Calculated properties

| crystal | space group | case | method | remark | result |
|---|---|---|---|---|---|
| SrRhAs | P6<sub>3</sub>/mmc, No. 194 | - | SCAN | - | DOS within ~0.4 eV of E<sub>F</sub> 0.743 states/eV per atom |
| KAuTe<sub>2</sub> (100) | P4/mbm, No. 127 | 12.1 Å slab | WC | doubtful: it includes the strain energy of another functional's geometry | surface energy per unit area 0.14 J/m² |
| In<sub>2</sub>Ga<sub>3</sub>P<sub>4</sub>As | Imm2, No. 44 | - | DFT-PBEsol | - | m<sub>h</sub>* (harmonic average over directions) 0.151 m0 |
| Rb3Mn2Br7 | I4/mmm | neutral Rb vacancy (12-fold site), 24-atom cell | DFT-r2SCAN | not the ground state | calculated largest gap near E<sub>F</sub> 1.930 eV; calculated energy of the lowest unoccupied state relative to the highest occupied state 0.000 eV |